Computed values

- an O vacancy with added NH near the interface of amorphous SiO2 on amorphous InGaZnO4 (model 2), 5.7 Å into the amorphous SiO2 from interface 1: r²SCAN (remark: one site in one model; not checked against measurements) binding energy (positive if bound) relative to a free NH radical (charge 0 before and after) 5.99 eV, binding energy (positive if bound) relative to a free NH radical (Fermi level at the VBM of amorphous InGaZnO4) 4.43 eV, binding energy (positive if bound) relative to a free NH radical (Fermi level at mid-gap of amorphous InGaZnO4) 5.94 eV, binding energy (positive if bound) relative to a free NH radical (Fermi level at the CBM of amorphous InGaZnO4) 5.99 eV